We ran r²SCAN+rVV10 on CsLaZnTe3 (Cmcm) and found that its hole mass (along a) is 0.26 m_e, its hole mass (along b) is 2.3 m_e and its hole mass (along c) is 5.0 m_e. When CeIn3 (Pm-3m) is calculated with r2SCAN meta-GGA, the mean Bader basin volume (Ce) is 22.7 Å³ and the mean Bader basin volume (In) is 27.0 Å³. When Kurrol's salt potassium metaphosphate is calculated with r2SCAN meta-GGA, the energy above hull is 0.0 meV/atom, the cohesive energy is 5.00 eV/atom and the density is 2.42 g/cm³. Measurements on KPO3 (phase not stated) find a density of 2.39 g/cm³. We ran r2SCAN meta-GGA on MnPt12Al3 (P4/mmm) and found that its nearest neighbours (Pt–Al) is 2.74 Å, its nearest neighbours (Pt–Pt) is 2.74 Å and its nearest neighbours (Mn–Pt) is 2.76 Å. When Zn2PaNpO8 (C2/m) is calculated with r2SCAN meta-GGA, the field gradient Vzz (Zn) is -8.16 ×10²¹ V/m², the field gradient's asymmetry (Zn) is 0.29, the quadrupole coupling size (Zn) is 24.1 MHz, the highest NQR line (Zn) is 7.11 MHz, the field gradient Vzz (Pa) is 68.7 ×10²¹ V/m² and the field gradient's asymmetry (Pa) is 0.28. When Y5In4 (P63/mcm) is calculated with r2SCAN meta-GGA, the resistivity times mean free path along worst axis is 58.3 ×10⁻¹⁶ Ω m² and the spin polarisation of current is 3 %. When Sr4BiAsO (I4mm) is calculated with r²SCAN+rVV10, the distance to the next valence band is 0.00 eV. When C7H7BrN2S (P-1) is calculated with r²SCAN+rVV10, the energy above hull is 240 meV/atom, the cohesive energy is 4.74 eV/atom and the density is 1.85 g/cm³. When Mg3Co3Si8 (F-43m) is calculated with r2SCAN meta-GGA, the formation energy is -0.2 eV/atom. We ran r2SCAN meta-GGA on ZrNbRu2 (P4/mmm) and found that its mean Bader basin volume (Zr) is 12.9 Å³, its mean Bader basin volume (Nb) is 13.5 Å³ and its mean Bader basin volume (Ru) is 19.8 Å³. We ran r²SCAN+rVV10 on CaInSb (Cmcm) and found that its shear modulus is 27.6 GPa, its Young's modulus is 68.4 GPa, its Poisson ratio is 0.24, its density is 4.99 g/cm³, its hydrostatic bulk modulus is 43.8 GPa and its universal anisotropy index is 0.11. We ran r2SCAN meta-GGA on CsTl2BiF6 (P21/c) and found that its formation energy is -2.4 eV/atom.